amorphous InGaZnO4, O atom (bonded to 2 In, 1 Ga and 1 Zn; 2.77 Å from the defect) at an O vacancy holding one H (charge -1; as H on metal; the missing O was bonded to 2 In and 1 Ga; nearest metals Ga at 2.1 Å, Ga at 2.3 Å, In at 2.6 Å, In at 2.8 Å and In at 3.5 Å) | HSE06 on r²SCAN geometries (remark: such values missed their lab check; a learned potential made the glass; it may ionize in a larger cell; metals trap two of the electrons, and in HSE06 such forms are almost never as stable as charge +1) | electric quadrupole coupling constant C_Q of the O-17 nucleus 5.55 MHz
amorphous-phase In2O3, O atom (bonded to 3 In; 3.32 Å from the defect) at an O vacancy holding one H (charge +1; as H on metal; the missing O was bonded to 3 In; nearest metals In at 1.6 Å, In at 2.2 Å, In at 2.4 Å, In at 3.1 Å and In at 3.8 Å) | DFT (r2SCAN) (remark: such values missed their lab check; a learned potential made the glass; includes a lasting rearrangement of the glass) | electric quadrupole coupling constant C_Q of the O-17 nucleus 5.23 MHz | quadrupole asymmetry parameter η 0.58
amorphous 5:1:3 indium-gallium-zinc oxide, O atom (bonded to 1 In and 2 Ga at 1.87 to 2.15 Å), pristine structure from quench run 4 | HSE06 on r²SCAN geometries (remark: such values missed their lab check; a learned potential made the glass) | electric quadrupole coupling constant C_Q of the O-17 nucleus 4.96 MHz
amorphous 1:2:1 indium-gallium-zinc oxide, O atom (bonded to 3 Ga; 3.50 Å from the defect) at interstitial H (charge +1; as a hydroxyl; nearest metals Zn at 2.4 Å, Ga at 2.4 Å, In at 2.4 Å, Ga at 2.8 Å and In at 2.8 Å) | DFT (r2SCAN) (remark: such values missed their lab check; a learned potential made the glass) | electric quadrupole coupling constant C_Q of the O-17 nucleus 5.66 MHz | quadrupole asymmetry parameter η 0.19